HISS run on Ga₂In₃As₅ (Imm2, #44) finished: calculated bandgap energy = 1.05 eV